{"compound": "Ni2CuZn intermetallic", "space_group": "P4/mmm", "method": "r2SCAN", "volumetric mass density [g/cc]": 9.12, "cohesive energy [eV atom⁻¹]": 3.76, "DOS at the Fermi level [per eV per atom]": 0.59}
{"compound": "UNi3Al2", "space_group": "P6/mmm", "method": "r2SCAN", "average volume per atom [Å³/atom]": 15}